{"compound": "substrate-free film of 6 cation layers cut parallel to (10-10) from a wurtzite-type AlN crystal (P63mc)", "system": "bare 3×2 supercell of 92 Å² with 1 Lu substituting for Al, dopants at mid-film", "method": "r²SCAN+rVV10", "remark": "not checked against measurements", "effective coordination number averaged over Lu sites": 4.0, "average length of the bonds formed by lutetium [Å]": 2.118, "mean Bader charge qB of lutetium [e]": 1.84, "average change in the vectors between bonded atoms far from any dopant [Å]": 0.01}